Simulation summary

Within PBEsol, a Li-on-Co substitution in Co$_2$AlSi$_2$ (No. 164) (substituted fraction x = 1/12) is found to have a substitution energy of 1.57 eV.
Within LDA, a vanadium-on-W substitution (next to 4 Ti and 10 W) in Ti$_2$W$_7$ (No. 164) (substituted fraction x = 1/28) is found to have a density of states within about 0.4 eV of the Fermi level of 0.749 states/eV per atom.
A Ga-on-Cd substitution in Pt$_3$CdO$_6$ (No. 65) (substituted fraction x = 1/4) was studied in r²SCAN+D3(BJ)-ATM (remark: doubtful: the moment doesn't fit the electron count, so bands are partly filled on this k-mesh), where its net spin moment of the cell equals 0.867 μB and its largest spin moment on one atom equals 0.065 μB.
A (100) slab of AuAg$_8$ (No. 139) (film 4.3 angstroms in thickness) was studied in HSE06 (remark: doubtful), where its density of states within about 0.2 eV of the Fermi level equals 0.240 states/eV per atom.
A (101) slab of Ta$_4$GeSi (No. 124) (film 3.9 angstroms in thickness) was studied in r²SCAN, where its surface energy equals 2.35 J/m².
Within HSE06, MgZr (No. 129) (remark: doubtful: it includes the strain energy of another functional's geometry) is found to have a formation energy of -0.03 eV per atom.
Within r²SCAN, a (100) slab of HfCuGeSi (No. 129) (film 11.1 angstroms in thickness) is found to have a density of states within about 0.2 eV of the Fermi level of 0.413 states/eV per atom.
A neutral In-on-As antisite (site 3 of 6) in In$_6$GaNAs$_6$ (No. 8) (supercell size: 42 atoms, reference: pure elements) was studied in mBEEF (remark: doubtful: it includes the strain energy of another functional's geometry), where its formation energy equals 2.21 eV.